Q: What does r2SCAN ΔSCF on r2SCAN+rVV10 geometries give for a surface Rh atom (bonded to 9 Rh, and to 2 C of the adsorbate; 0.2 Å above the adsorbate-free surface's top heavy atom) beside intact adsorbed hexafluoroacetylacetone (enol) on bare Rh(111) (coverage 1.01 per nm²) (remark: its lab check passed, but had no case like this)?
A: The BE(Rh 3d5/2) relative to the Fermi edge with single-line experimental calibration is 307.30 eV, the Rh 3d5/2 relative binding energy (substrate line set to zero) is 0.08 eV, the Rh 3d5/2 XPS shift due to initial-state effects, measured from the substrate's own peak is -0.24 eV and the final-state (screening) contribution to the Rh 3d5/2 binding energy shift from the substrate line is 0.32 eV.